Simulation summary

Calculations on an ultrathin sheet of As1 P1 (P3m1) (4-layer) with r2SCAN+D3(BJ) yield an average nearest-neighbor distance of 2.367 angstrom, a thickness between the outermost atoms of 15.09 angstrom and an average interlayer spacing of 4.596 angstrom.
With r2SCAN+D3(BJ), we obtain for an ultrathin sheet of Mo1 Nb1 S4 (Pmmn) (2-layer) an average nearest-neighbor distance of 2.419 angstrom, a thickness between the outermost atoms of 9.210 angstrom and an average interlayer spacing of 6.091 angstrom.
Calculations on the (001) surface plane of Pt1 Pu2 (Pnma) (9.2 Å thick film) with DFT (PBEsol) yield an average nearest-neighbor distance of 2.850 angstrom, a film thickness (nucleus to nucleus) of 7.558 angstrom and a separation of the closest pair of atoms of 2.791 angstrom.
Calculations on the (11-20) surface plane of ordered Hf0.75Ti0.25P (P3m1) (5.4 Å thick film) with DFT (r2SCAN) yield an average nearest-neighbor distance of 2.443 angstrom, a film thickness (nucleus to nucleus) of 4.014 angstrom and a separation of the closest pair of atoms of 2.327 angstrom.